Simulation summary

Formula, Space group, Theory, Result, experiment
CsBiO2, C2/c, DFT (r2SCAN), volume 24.6 Å³ per atom, -
F6MnRb4, "I4/mmm, No. 139", r2SCAN+U, density 3.90 g/cm³; energy above competing phases 8 meV/atom, -
Cl3Li4NbS2, "R-3m, No. 166", r2SCAN+rVV10, magnetic moment 0.00 μB per atom, -
Nb4NiSi, "P4/mcc, No. 124", DFT (r2SCAN), volume 15.9 Å³ per atom, -
GeSe, Cmcm, r2SCAN+rVV10, density 5.54 g/cm³; energy above competing phases 79 meV/atom; cohesive energy 3.54 eV/atom, "GeSe (Pnma): cohesive energy 642 kJ/mol (heats of formation); GeSe (orthorhombic, Pnma): density 5.52 g/cm³"
Cr2F5K, "P21/m, No. 11", r2SCAN+U+rVV10, density 3.41 g/cm³; energy above competing phases 108 meV/atom, -
Ba3Se5Tl4, "R-3m, No. 166", r2SCAN+rVV10, density 6.45 g/cm³; energy above competing phases 21 meV/atom; cohesive energy 3.86 eV/atom, -
Na5VO4(SO4), Pmn21, DFT (r2SCAN), density 2.36 g/cm³; energy above competing phases 21 meV/atom; cohesive energy 4.53 eV/atom, -